Computed values

According to r²SCAN+U, monoclinic NiMg2O3 (C2/m) has a magnetization M of 0.00 Bohr magnetons per atom.
At the r2SCAN level, monoclinic CdSiAsP (Cc) shows a magnetization M of 0.00 Bohr magnetons per atom.
According to r2SCAN, BaPdCuAl5 (P4mm) has a magnetization M of 0.00 Bohr magnetons per atom.
At the HSE06+D3 level, Ga2ZrF6 (P-3m1) shows a magnetization M of 0.00 Bohr magnetons per atom.
At the r2SCAN level, Mg6Cu16Si7 (Fm-3m) shows a magnetization M of 0.00 Bohr magnetons per atom.
At the r²SCAN+rVV10 level, hexagonal WSn3O6 (P63) shows a magnetization M of 0.00 Bohr magnetons per atom.
According to PBEsol, orthorhombic Sc5SbSe4 (Immm) has a magnetization M of 0.00 Bohr magnetons per atom.
According to r2SCAN, monoclinic Ga3NiHf2 (Cm) has a magnetization M of 0.00 Bohr magnetons per atom.
According to r²SCAN+rVV10, orthorhombic ZnHg2Se2S (Cmc21) has a magnetization M of 0.00 Bohr magnetons per atom.
According to r2SCAN, orthorhombic RhNi2 (Immm) has a magnetization M of 0.87 Bohr magnetons per atom.
According to r2SCAN, tetragonal Zn4Rh3 (I4/mmm) has a magnetization M of 0.00 Bohr magnetons per atom.
At the vdW-DF-cx level, tetragonal TaTiSe (P4/nmm) shows a magnetization M of 0.00 Bohr magnetons per atom.
At the r²SCANh level, tetragonal Zr2Ba3O7 (I4/mmm) shows a magnetization M of 0.00 Bohr magnetons per atom.
According to r2SCAN, monoclinic Ni3ZrGe2 (C2/m) (remark: the magnetic order is undecided) has a magnetization M of 0.00 Bohr magnetons per atom.
According to r²SCAN+rVV10, Cu2HgSnTe3Se (Cm) has a magnetization M of 0.00 Bohr magnetons per atom.
At the PBEsol level, orthorhombic SnCoDy (Pnma) (remark: 4f moments left out; the magnetic order is undecided) shows a magnetization M of 0.00 Bohr magnetons per atom.
At the r²SCAN+rVV10 level, orthorhombic Bi3Rh2Ca3 (Cmcm) shows a magnetization M of 0.00 Bohr magnetons per atom.
According to HSE06+D3, tetragonal Zn5SeS4 (I-4m2) has a magnetization M of 0.00 Bohr magnetons per atom.
At the r2SCAN level, hexagonal Zr3Hf (P-6m2) shows a magnetization M of 0.00 Bohr magnetons per atom.
At the r²SCAN+rVV10 level, tetragonal Sn2CdHgSb4 (I-4) shows a magnetization M of 0.00 Bohr magnetons per atom.
According to r²SCAN+rVV10, rhombohedral In3Se (R-3m) has a magnetization M of 0.00 Bohr magnetons per atom.
At the r2SCAN level, hexagonal Ga3Ti5B (P63/mcm) shows a magnetization M of 0.00 Bohr magnetons per atom.
At the r²SCANh level, monoclinic SnTi3O8 (P2/m) shows a magnetization M of 0.00 Bohr magnetons per atom.
According to rev-vdW-DF2, GeSb3Te6 (R3) has a magnetization M of 0.00 Bohr magnetons per atom.